Computed values

PBEsol run on BaLaTi2O6 (space group P4/mmm), Hf substituting for Ba, 1 in 4 finished: D(E) averaged from about 0.4 eV below to about 0.4 eV above E_F = 0.378 states/eV per atom
LDA run on monoclinic Sr2Pt2Al3(001) surface (space group C2/m, monoclinic), thickness t = 19.4 Å (remark: doubtful: it includes the strain energy of another functional's geometry) finished: surface formation energy = 1.25 J m⁻²
vdW-DF run on Zr5In3, (110) film, about 8 Å thick ({101} on the underlying tetragonal axes), with Sn for the outermost In finished: E_vac − E_F = 3.66 eV
PBEsol run on Ca2Zn3Ga4Si (space group C222), Li substituting for Ga (site 2 of 3), 1 in 12 finished: substitutional energy = 0.25 eV
r²SCAN run on monoclinic WO3 (space group P21/c), Cd substituting for W (site 2 of 2), 1 in 8 (remark: doubtful) finished: total magnetization of the cell = 4 Bohr magnetons
TASK run on La2PdAl6 (space group P-3m1), (10-10) surface, 21.0 Å film finished: E_vac − E_F = 2.61 eV
LDA run on tetragonal Ba3IrO7(100) surface (space group P4/mbm, tetragonal), thickness t = 11.6 Å finished: magnetic moment per atom = 0.06 μB/atom
MACE-MPA-0 (machine-learned potential) run on hexagonal SnTe2 (space group P63mc, hexagonal), Al substituting for Sn (Al_Sn), 1 in every 8 substituted (remark: doubtful: it includes the strain energy of another functional's geometry) finished: substitutional energy = -0.38 eV
r²SCAN run on La6GaSn2 (space group P-62m), (10-10) surface, 21.2 Å film finished: surface formation energy = 0.90 J m⁻²
PBEsol run on orthorhombic BaMgSnAs2 (space group Cmc21, orthorhombic) finished: lowest Γ-point phonon frequency excluding acoustic modes (imaginary reported as negative) = 56.25 1/cm
PBEsol run on monoclinic Ag3Cu4 (space group Cm, monoclinic) finished: E_f = 0.09 eV atom⁻¹
HSE12s run on monoclinic Cu2GeSeS2 (space group Cc, monoclinic) finished: volume per atom = 19.7 Å³ per atom